DFT results

Al2As3Ga2P [No. 25] by N12-SX => computed largest gap near EF 2.038 eV, computed HOMO-LUMO gap 2.038 eV
stannic sulfide [No. 122], aluminum-on-tin substitution, on 1 of 10 sublattice sites by SCAN+rVV10 => M_tot per cell 1 μB, largest atomic spin magnetic moment 0.096 μB
AgAuK2S4Zr [No. 21] by DFT (PBEsol) => CBM effective mass 0.34 mₑ
AlC3Y3 [No. 51] by OFR2 => N(E) within ~0.4 eV of EF 0.311 states/eV per atom
AlIn2Te4 [No. 121], neutral aluminum interstitial, 28-atom supercell by hybrid DFT (HSE06) => N(E) within ~0.4 eV of EF 0.151 states/eV per atom
Cu3Sr5 [No. 69], neutral copper vacancy (9-fold site), copper-rich, 32 atoms/cell by DFT (PBEsol) (remark: doubtful: it relaxed to a cell whose proportions differ from the given one's by over 8%) => formation enthalpy 0.49 eV
BaPdO3 [C2/m], (100) surface, 19.5 Å film by DFT (PBEsol) => E_vac − E_VBM 3.85 eV
tetragonal indium(II) telluride, silicon-on-indium substitution (4-fold site), 25% Si doping by DFT (LDA) => computed HOMO-LUMO gap 0.000 eV